Computed values

- Zr2TiGeO8 (Cmm2), neutral Ge-on-Zr antisite (site 1 of 2), 24-atom cell, from the pure elements: r²SCAN formation enthalpy 6.3 eV
- WRh7 (Fm-3m), neutral B interstitial, 32-atom cell, Rh-rich: r²SCAN (remark: doubtful) formation enthalpy 0.1 eV
- TaWMo2Se8 (Cm), neutral Mo interstitial, 24-atom cell, from the pure elements: HSE (remark: doubtful: it includes the strain energy of another functional's geometry) formation enthalpy 1.3 eV
- Sn3Ge3Si2 (R3m), neutral Si vacancy (site 2 of 2), 32-atom cell, from the pure elements: HSE (remark: doubtful: it includes the strain energy of another functional's geometry) formation enthalpy 1.4 eV
- ScPd2In7 (I4/mmm), neutral In vacancy (4-fold site), 30-atom cell, from the pure elements: r²SCAN formation enthalpy 1.2 eV
- WNbS₃Te (Pm), neutral Te-on-W antisite defect, 36-site supercell, all Δμ = 0 relative to the elemental phases: optB86b-vdW (remark: doubtful: it includes the strain energy of another functional's geometry) formation enthalpy 3.6 eV
- Ti2Fe3Sb2 (R3m), neutral H interstitial, 28-atom cell, from the pure elements: MACE-MPA-0 (machine-learned potential) formation enthalpy 0.0 eV
- AuPt₉Nb₂ (P4/mmm), neutral Pt-on-Nb antisite defect, 24-site supercell, all Δμ = 0 relative to the elemental phases: HSE (remark: doubtful: it includes the strain energy of another functional's geometry) formation enthalpy 3.8 eV
- La3Pt2NiIn3 (P31m), neutral Pt vacancy, 27-atom cell, from the pure elements: r²SCAN formation enthalpy 2.4 eV
- ZnHg₂CdTe₄ (P4̄m2), neutral Te self-interstitial, 32-site supercell, all Δμ = 0 relative to the elemental phases: GGA-PBEsol formation enthalpy 1.5 eV
- Ga₄Zn₃MgBa₂ (P4̄m2), neutral vacancy on the Zn sublattice (5-fold site), 30-site supercell, all Δμ = 0 relative to the elemental phases: r²SCAN formation enthalpy 1.2 eV
- MoTa₈ (I4/mmm), neutral N interstitial, 27-site supercell, all Δμ = 0 relative to the elemental phases: r2SCAN+SOC (remark: doubtful: it includes the strain energy of another functional's geometry) formation enthalpy -2.9 eV